Zn₃Rh₄Th (R3̄m, no. 166) by r2SCAN, harmonic -> highest phonon at Γ without the LO shift by r2SCAN 241 cm⁻¹, most imaginary phonon (negative, or 0 if there is none) by r2SCAN -49 cm⁻¹, lowest optical phonon at Γ (negative if imaginary) by r2SCAN 73 cm⁻¹, top of the phonon spectrum by r2SCAN 247 cm⁻¹, lowest phonon among the waves that double the cell (negative if imaginary) by r2SCAN -49 cm⁻¹